Calculated properties

HSEsol run on NiAs-type NbS finished: density of states within about 0.2 eV of the Fermi energy = 0.516 states/eV per atom, mean Fermi velocity ⟨v_F⟩ = 6.743 10⁵ m/s
r2SCAN meta-GGA run on hexagonal LuHfN (space group P6̄m2, no. 187) finished: density of states within about 0.2 eV of the Fermi energy = 0.347 states/eV per atom
HSE06 hybrid DFT run on hexagonal Zr₂NbN (space group P6₃/mmc, no. 194) finished: density of states within about 0.2 eV of the Fermi energy = 0.710 states/eV per atom
HSEsol run on orthorhombic Ti₂MoSi (space group Ama2, no. 40) finished: density of states within about 0.2 eV of the Fermi energy = 0.700 states/eV per atom
r2SCAN meta-GGA run on tetragonal HfNbAg (space group P4/nmm, no. 129) finished: density of states within about 0.2 eV of the Fermi energy = 0.784 states/eV per atom
r2SCAN meta-GGA run on tetragonal NbZn₂Ga (space group P4/mmm, no. 123) finished: density of states within about 0.2 eV of the Fermi energy = 0.200 states/eV per atom, mean Fermi velocity ⟨v_F⟩ = 7.811 10⁵ m/s, direction-averaged Drude plasma frequency = 5.011 eV, intraband plasma energy for polarisation parallel to the basal plane = 5.069 eV, c-axis Drude plasma frequency = 4.893 eV, direction-averaged ρλ = 17.52 10⁻¹⁶ Ω m²
DFT (PBEsol) run on Cu5In (space group C2/m) finished: density of states within about 0.2 eV of the Fermi energy = 0.314 states/eV per atom
WC run on orthorhombic WIr (space group Cmmm, no. 65), keeping the VIr lattice finished: density of states within about 0.2 eV of the Fermi energy = 0.740 states/eV per atom, mean Fermi velocity ⟨v_F⟩ = 4.007 10⁵ m/s
vdW-DF-cx run on monoclinic Zn₂GaAl₂ (space group P2/m, no. 10) finished: density of states within about 0.2 eV of the Fermi energy = 0.325 states/eV per atom
r2SCAN meta-GGA run on orthorhombic Ni₂PdS₄ (space group Cmmm, no. 65), external pressure of 12 GPa finished: density of states within about 0.2 eV of the Fermi energy = 0.500 states/eV per atom
r2SCAN meta-GGA run on D019 MoIr₃, (0001) plane strained biaxially by +1.5% finished: density of states within about 0.2 eV of the Fermi energy = 0.597 states/eV per atom, strain energy = 13.39 meV per atom, direction-averaged in-plane stress σ_ip (positive for tension) = 9.803 GPa
r2SCAN+SOC run on Ga4PSb3 (space group Cm) finished: density of states within about 0.2 eV of the Fermi energy = 0.018 states/eV per atom
r2SCAN+SOC run on monoclinic Au₂AgNiIn₂ (space group C2, no. 5), (010) plane strained biaxially by +3% finished: density of states within about 0.2 eV of the Fermi energy = 0.406 states/eV per atom
HSE06 hybrid DFT run on orthorhombic Zr₂AuGa (space group Cmmm, no. 65) finished: density of states within about 0.2 eV of the Fermi energy = 0.520 states/eV per atom, mean Fermi velocity ⟨v_F⟩ = 5.522 10⁵ m/s, Voigt–Reuss–Hill shear modulus = 51.73 GPa, VRH Young's modulus = 136.6 GPa, Poisson's ratio (Hill) = 0.320, longitudinal wave velocity of the polycrystalline aggregate = 4.486 km/s
mBEEF run on tetragonal Hf₂Mo (space group P4/mmm, no. 123) finished: density of states within about 0.2 eV of the Fermi energy = 1.378 states/eV per atom
WC run on orthorhombic ZnPd₂Al₄ (space group Cmmm, no. 65) finished: density of states within about 0.2 eV of the Fermi energy = 0.216 states/eV per atom
HSE06 hybrid DFT run on Cu3Au-type Ni₃In, -1.2% strain applied along the [001] axis finished: density of states within about 0.2 eV of the Fermi energy = 0.321 states/eV per atom, spin polarization P close to the Fermi level = -3.60 %, largest local spin magnetic moment μ_spin = 0.594 Bohr magnetons, strain energy = 0.540 meV per atom, uniaxial stress (+ tensile, − compressive) = -0.917 GPa
vdW-DF3-opt2 run on trigonal Hf₂SSe₂Te (space group P3m1, no. 156) finished: density of states within about 0.2 eV of the Fermi energy = 0.219 states/eV per atom
HSE06 hybrid DFT run on hexagonal CeLiGe (space group P6₃/mmc, no. 194) (remark: doubtful: the run may have ended in a false, metastable or unconverged electronic or spin state) finished: density of states within about 0.2 eV of the Fermi energy = 0.494 states/eV per atom, spin polarization P close to the Fermi level = 85.90 %, largest local spin magnetic moment μ_spin = 0.894 Bohr magnetons
DFT (PBEsol) run on hexagonal CaVB₄ (space group P6/mmm, no. 191), keeping the CaNbB₄ lattice finished: density of states within about 0.2 eV of the Fermi energy = 0.424 states/eV per atom, direction-averaged Drude plasma frequency = 3.891 eV, intraband plasma energy for polarisation parallel to the basal plane = 4.319 eV, c-axis Drude plasma frequency = 2.846 eV, direction-averaged ρλ = 12.54 10⁻¹⁶ Ω m², (ρλ)_ab = 10.65 10⁻¹⁶ Ω m²
BEEF-vdW run on V4InGaC2 (space group P-6m2) finished: density of states within about 0.2 eV of the Fermi energy = 0.637 states/eV per atom
DFT-LDA run on trigonal SnSeTe (space group P3̄m1, no. 164), (0001) plane strained biaxially by +1.5% (remark: doubtful) finished: density of states within about 0.2 eV of the Fermi energy = 0.553 states/eV per atom
LAK run on orthorhombic Hf₂Ti₂CN₃ (space group Pmmm, no. 47), keeping the Hf₂Zr₂CN₃ lattice finished: density of states within about 0.2 eV of the Fermi energy = 0.374 states/eV per atom
rSCAN run on NiAl2 (space group Fm-3m) finished: density of states within about 0.2 eV of the Fermi energy = 0.412 states/eV per atom, mean Fermi velocity ⟨v_F⟩ = 9.340 10⁵ m/s